Calculated properties

crystal; symmetry; case; functional; remark; result
As dangling bond (backed by two Ga and one As) with S in place of the As near the interface of Al2O3 on As-terminated GaAs(001); -; interface 2: GaAs(001)/Al₂O₃, lower GaAs face, As termination, 1.2 Å into GaAs; HISS; "one site in one model; shallow levels aren't counted"; "most stable defect charge state with the Fermi energy at the valence-band maximum of GaAs 0.00 e; q (EF at GaAs CBM) -2 e"
a free-standing (101) film of 6 cation layers cut from tetragonal (P42/nmc) Hf0.5Zr0.5O2; -; indexed on a 3.6 × 3.6 × 5.2 Å cell, Hf and Zr in alternate planes, bare, doped with 1 Si for Hf per 45 Å² cell, dopants in the middle layers; r²SCAN+rVV10; not checked against measurements; "mean doping-induced bond-vector change in cation layer 1 from the surface, averaged over both faces 0.12 Å; mean doping-induced bond-vector change in cation layer 2 from the surface, averaged over both faces 0.17 Å; mean doping-induced bond-vector change in cation layer 3 from the surface, averaged over both faces 0.27 Å"
MgO (magnesium monoxide); Fm-3m; platinum incorporated on the magnesium sublattice, M_tot = 1 μ_B at q = +1, M_tot = 2 μ_B at q = 0; HSE06 + one-dimensional multiphonon theory; "a lower electronic state was found; the carrier changes its orbital on the way; from an extrapolated curve; other routes probably dominate; such values missed their lab check badly, and real capture can be far faster"; "σp(T = 300 K) for direct multiphonon capture of a hole at a defect of charge 0 1.2e-23 cm²; σp(T = 150 K) for direct multiphonon capture of a hole at a defect of charge 0 8e-24 cm²; σp(T = 450 K) for direct multiphonon capture of a hole at a defect of charge 0 3.1e-23 cm²; direct multiphonon rate coefficient for hole capture at T = 300 K into the defect with initial charge q = 0 9.5e-17 cm³/s; local Arrhenius activation energy of the cross-section for capturing a hole at charge 0, near 300 K 0.04 eV"
gas-phase dissociative ionization e⁻ + Y(NH2)(NMe2)2 → Y(NH2)(NMe2)⁺ + NMe2 + 2 e⁻; -; -; CCSD(T)//ωB97X-D3(BJ); not checked against measurements; reaction threshold energy from thermochemistry at 0 K 9.00 eV
OH-bearing amorphous Al₂O₃ in reconstructed form, with OH exchanged for F at 5.4 per nm²; -; recoil ejection of AlF from the surface, single trajectory, 12.31 eV kick to the whole AlF group along the outward normal (2 Al-O and 2 Al-F surface bonds, Al 1.39 Å below the topmost atom), 1.11 nm² cell at 0 K, fragment taken as the kicked atoms with the ligands they carried, less any lost on the way; r²SCAN molecular dynamics; a learned potential made the glass; "magnetic moment within the departing fragment's atomic spheres at 103.99 fs 0.00 Bohr magnetons; magnetic moment within the departing fragment's atomic spheres at 139.99 fs 0.00 Bohr magnetons"
Mo atom inserted into amorphous TiO₂; -; charge state +6, averaged over cells; RPA on r²SCAN's orbitals; "not checked against measurements; a learned potential made the glass; a saddle is unconfirmed; a lower path may be missing; from 1 of 3 cells"; Δ(migration barrier) vs r2SCAN, 10 Å from the lowest-energy site -0.13 eV
surface step SiHCl₃* → SiHCl₂* + Cl* on the Ni termination of δ-Ni₂Si(100) (cell axes b < a < c) covered beforehand with 5.7 CO per nm²; -; 1.05 nm² surface supercell; harmonic transition-state theory on r²SCAN+rVV10//rev-vdW-DF2; "the same calculation in rev-vdW-DF2 missed its lab check on clean surfaces' barriers; the layer rearranges into a higher form than its reference, and a lower one may exist; the saddle has no imaginary mode on a rigid slab; the barrier may be too low, as DFT didn't follow the whole path"; log10 of the reverse reaction rate per site in s⁻¹ at unit coverages and 300 °C 1.4
ordered Hf₀.₅Zr₀.₅O₂; Pc; lanthanum incorporated on the zirconium sublattice neighboring silicon incorporated on the hafnium sublattice, polar orthorhombic phase, Hf and Zr in alternate (001) planes, charge 0, spin 1/2, about C1 symmetry, nucleus: Hf with 7 O at 2.09 to 2.32 Å, 3.44 Å from the atom with the most spin; PBEsol on HSE06 geometries; "a lower, rearranged state exists; the isotropic part lacks core polarization"; "¹⁷⁷Hf isotropic hyperfine parameter a_iso -11.2 MHz; ¹⁷⁷Hf anisotropic hyperfine parameter b (A∥ = a + 2b) 0.33 MHz"
OH-terminated α-cristobalite SiO₂(101) with 4.9 single Si-OH groups per nm²; -; "band of the rock of CH3 bonded to Si (mixed with the antisymmetric Si-C stretch of CH3 bonded to Si; the 3rd highest in wavenumber of 3 such; one mode per cell) at the reacting site after the step O-H* + SiMe3(OMe) → O-SiMe2(OMe)* + CH4, 1.6 nm² supercell"; r²SCAN+rVV10; "not checked against measurements; the product may have lower forms; less sure, as it couples to atoms that were held"; integrated IR absorption intensity per cell, polarised along the surface normal 0.0 km/mol
wurtzite gallium mononitride; -; cadmium incorporated on the gallium sublattice neighboring an interstitial beryllium atom, defect charge +1, near-Cs geometry, strictly C1; HSE06 at r²SCAN's lattice; -; smallest bond length r(Be–N) at the defect centre 1.605 Å
clean tungsten (110) surface; -; ordered monolayer of the phosphonic acid C7H9O3P (R-PO(OH)2 → RPO3H* + ½ H2, R = benzyl), coverage 4.04 molecules nm⁻², 2 per surface cell; optB88-vdW on rev-vdW-DF2 geometries; not checked against measurements; reaction energy per molecule relative to the uncoated surface and gas-phase molecules (negative = favorable) -3.34 eV
4H-SiC; P63mc; Cd on Si's site, 4H polytype, charge +1, spin 3/2, on the hexagonal site of Si, about C3v symmetry, nucleus: Cd with 4 C at 2.17 to 2.18 Å, part of the defect, 2.17 Å from the atom with the most spin; r²SCAN on HSE06 geometries; -; atomic spin population (Voronoi partitioning) 0.215 electrons